r2SCAN gives a neutral oxygen interstitial defect in In4Pd5Sc (space group P4/mmm) (40-atom supercell) a largest displacement magnitude among host-lattice atoms of 0.597 Å. HSE12 gives Zn4Pt5Fe (space group P4/mmm) a calculated band-gap energy of 0.00 eV. PBEsol predicts that the (1 0 0) surface plane of Ni2Pt4CoFe (space group I4/mmm) (9.5-Å-thick slab) has a density of states N(E) averaged over approximately EF ± 0.2 eV of 1.333 states/eV per atom, a spin polarisation near the Fermi level of -45.33 % and a maximum spin magnetic moment on a single atom of 3.174 μ_B. LDA gives the (10-11) surface plane of Bi4AuPd2 (space group R-3m) (7.8-Å-thick slab) (remark: doubtful: it includes the strain energy of another functional's geometry) an E_surf of 0.77 J/m^2. N12-SX gives the (010) surface of HgZnSeTe (space group Pmn21) (8.7 Å film) (remark: doubtful: this k-mesh is coarse for a metal) a conduction band minimum below the vacuum level of 3.51 eV. r2SCAN+rVV10 gives the (001) surface of MnCo5Ga6 (space group Immm) (18.0 Å film) an electron work function of 4.68 eV. HSE06 predicts that Y3PSe2 (space group P-3m1) has a calculated band-gap energy of 0.00 eV. r2SCAN gives a substitutional silicon impurity at the tin site (next to 1 Ge and 3 Sn) in SnGe2 (space group Cm) (site fraction 1/12) (remark: doubtful: the average over energy may be far from the value at the Fermi level itself, and can even change the other way) a density of states N(E) averaged over approximately EF ± 0.4 eV of 0.065 states/eV per atom.